First-principles data

- aminated monoclinic HfO2(001), with 3.8 bridging NH2 and 3.8 bridging OH per nm², inhibitor layer of aniline (bound by aniline + NH2* → C6H6N* + NH3), 1.06 nm² cell: HSE06-D3(BJ)//r2SCAN+rVV10 (remark: r2SCAN+rVV10 missed its lab check on layers' densities and losses; the slab has a lower form) saturation coverage (until sites run out or further molecules gain over 0.5 eV less than the first) 3.8 molecules per nm²
- methylated amorphous SiO2 (a model of SiOCH), with 2.8 Si-CH3 and 1.4 OH per nm², reaction GeH4 → GeH3* + H* (with the H going to the surface's O, opening one of the surface's Si-O bonds), 1.45 nm² cell, gas at 10 Pa: transition-state theory on r2SCAN+rVV10 (remark: this method missed its lab check on sticking probabilities; a lower path may exist; one patch of a glass that a learned potential made; the slab may have a lower form; with estimated vibrations) log10 of the prefactor of the reaction from the adsorbed state in s⁻¹ (250 °C) 11.4, log10 of the rate constant of the reaction from the adsorbed state in s⁻¹ (250 °C) -16.0